Simulation summary

A neutral Y vacancy (V_{Y}) in InYAl2N4 (#156) (under +3% of biaxial strain in the (0001) plane (on the ordered crystal's own axes), 32-atom cell) was studied in OFR2 (remark: doubtful), where its net μ_spin per cell equals 3 μ_B.
Within DFT (PBEsol), Li substituting for Nb (3-fold site) in Ba5Nb4O15 (P-3m1) (1 in 4) is found to have a net μ_spin per cell of 2 μ_B and a largest local magnetic moment (spin contribution) of 0.579 μ_B.
Within DFT (PBEsol), a neutral P vacancy (V_{P}) (next to 3 Al and 1 In) in InAlPAs (#1) (32-atom cell) (remark: doubtful: the moment doesn't fit the electron count, so bands are partly filled on this k-mesh) is found to have a net μ_spin per cell of 0.833 μ_B and a largest local magnetic moment (spin contribution) of 0.059 μ_B.
A neutral F vacancy (V_{F}) in K2PdF6 (#164) (27-atom cell) was studied in DFT (LDA), where its net μ_spin per cell equals 1 μ_B and its largest local magnetic moment (spin contribution) equals 0.465 μ_B.
Neutral interstitial I (I_{i}) in ordered Cs0.5Li0.5I (#129) (64-atom cell) was studied in PBEsol+D3(BJ), where its net μ_spin per cell equals 1 μ_B and its largest local magnetic moment (spin contribution) equals 0.224 μ_B.
Within mTASK, In at the Cd position (In_{Cd}) (site 4 of 4) in Cd2ZnS2Te (#156) (6.25% In) (remark: doubtful: the moment doesn't fit the electron count, so bands are partly filled on this k-mesh) is found to have a net μ_spin per cell of 0.778 μ_B and a largest local magnetic moment (spin contribution) of 0.262 μ_B.
Within DFT (r2SCAN), Y at the W position (Y_{W}) (6-fold site) in triclinic La2W2O9 (1 in 4) is found to have a net μ_spin per cell of 3 μ_B and a largest local magnetic moment (spin contribution) of 0.687 μ_B.
Within DFT (r2SCAN), Ir substituting for Nb in ferroelectric LiNbO3 (R3c) (1 in 8) is found to have a net μ_spin per cell of 2 μ_B and a largest local magnetic moment (spin contribution) of 0.928 μ_B.
Within DFT (PBEsol), a neutral K vacancy (V_{K}) (next to 2 F and 4 H) in K4H3F (#139) (32-atom cell) is found to have a net μ_spin per cell of 1 μ_B and a largest local magnetic moment (spin contribution) of 0.047 μ_B.
Neutral interstitial As (As_{i}) in ordered GaAs0.125Sb0.875 (#38) (32-atom cell) was studied in DFT (LDA) (remark: doubtful), where its net μ_spin per cell equals 0.331 μ_B and its largest local magnetic moment (spin contribution) equals 0.084 μ_B.
Within DFT (r2SCAN), In at the Ge position (In_{Ge}) in GeS2 (#122) (1 in 16) (remark: doubtful: the moment doesn't fit the electron count, so bands are partly filled on this k-mesh) is found to have a net μ_spin per cell of 0.801 μ_B and a largest local magnetic moment (spin contribution) of 0.072 μ_B.
Within DFT (r2SCAN), a neutral N vacancy (V_{N}) (site 4 of 4) in SiGe3N4O2 (#1) (30-atom cell) is found to have a net μ_spin per cell of 1 μ_B and a largest local magnetic moment (spin contribution) of 0.247 μ_B.
Within r2SCAN+rVV10, Cd at the Ga position (Cd_{Ga}) in perovskite YGaO3 (#62) (1 in 8) is found to have a net μ_spin per cell of 1 μ_B and a largest local magnetic moment (spin contribution) of 0.198 μ_B.
Ga at the Pb position (Ga_{Pb}) in PbZnSe2 (#186) (1 in 8) was studied in BEEF-vdW, where its net μ_spin per cell equals 0.995 μ_B and its largest local magnetic moment (spin contribution) equals 0.250 μ_B.
Within PBEsol+SOC, Fe at the Al position (Fe_{Al}) in 2H delafossite AgAlO2 (1 in 8) (remark: doubtful: the moment doesn't fit the electron count, so bands are partly filled on this k-mesh) is found to have a net μ_spin per cell of 3.201 μ_B, a largest local magnetic moment (spin contribution) of 2.820 μ_B and a largest absolute orbital contribution to an atom's magnetic moment of 0.177 μ_B.
Within DFT (LDA), Cr at the Sn position (Cr_{Sn}) in kesterite Cu2ZnSnSe4 (12.5% Cr) (remark: doubtful: the run may have ended in a false, metastable or unconverged electronic or spin state) is found to have a net μ_spin per cell of 0.000 μ_B and a largest local magnetic moment (spin contribution) of 0.000 μ_B.
Within r2SCAN+D3(BJ)-ATM, Sb at the Te position (Sb_{Te}) in CsAcTe2 (#166) (7.14% Sb) is found to have a net μ_spin per cell of 1 μ_B and a largest local magnetic moment (spin contribution) of 0.547 μ_B.
Within DFT (PBEsol), Mn at the Fe position (Mn_{Fe}) in LiFeSi2O6 pyroxene (#15) (1 in 4) (remark: not the ground state; doubtful: the moment doesn't fit the electron count, so bands are partly filled on this k-mesh) is found to have a net μ_spin per cell of 18.26 μ_B and a largest local magnetic moment (spin contribution) of 3.831 μ_B.
Within DFT (PBEsol), Mn at the Cu position (Mn_{Cu}) in 3R-CuInO2 (1 in 7) (remark: doubtful: the moment doesn't fit the electron count, so bands are partly filled on this k-mesh) is found to have a net μ_spin per cell of 4.775 μ_B and a largest local magnetic moment (spin contribution) of 4.094 μ_B.
NbGa5Se9 (P1) (middle pair) was studied in WC, where its net μ_spin per cell equals 3.999 μ_B and its largest local magnetic moment (spin contribution) equals 1.149 μ_B.
Within DFT (PBEsol), Se substituting for Ni in Ni2GeO4 (Fd-3m) (12.5% Se) is found to have a net μ_spin per cell of 13.99 μ_B and a largest local magnetic moment (spin contribution) of 1.561 μ_B.
Neutral interstitial Sr (Sr_{i}) in Cs2SrMnBr6 (#164) (30-atom cell) was studied in MVS, where its net μ_spin per cell equals 13.06 μ_B and its largest local magnetic moment (spin contribution) equals 4.268 μ_B.
Within DFT (r2SCAN), Ti substituting for In in InSbF6 (C2/m) (1 in 4) is found to have a net μ_spin per cell of 1 μ_B and a largest local magnetic moment (spin contribution) of 0.759 μ_B.
Sn at the Ni position (Sn_{Ni}) in γ-Ni2SiO4 (1 in 8) was studied in PBEsol+SOC (remark: doubtful: the moment doesn't fit the electron count, so bands are partly filled on this k-mesh), where its net μ_spin per cell equals 13.55 μ_B, its largest local magnetic moment (spin contribution) equals 1.543 μ_B and its largest absolute orbital contribution to an atom's magnetic moment equals 0.155 μ_B.